Task: estimate the HSE06 result for orthorhombic Ag₂Nb (Immm) (remark: doubtful).
Answer: average v_F 5.100 10⁵ m/s